Computed values

InV3O8 in P1 by r²SCAN+U → maximum on-site magnetic moment 0.83 μB, magnetisation μ0M 0.16 T
iron metagermanate clinopyroxene in C2/c by r²SCAN+U → maximum on-site magnetic moment 3.49 μB, magnetisation μ0M 0.00 T, energy by which FM order is favored over the best competing order -3 meV per magnetic atom
LaNiO2(O2) in P-1 by r²SCAN+U → maximum on-site magnetic moment 0.92 μB, magnetisation μ0M 0.00 T, energy by which FM order is favored over the best competing order -5 meV per magnetic atom
MgFeGaO4 in P4122 by r²SCAN+U → maximum on-site magnetic moment 4.00 μB, magnetisation μ0M 0.00 T, energy by which FM order is favored over the best competing order -8 meV per magnetic atom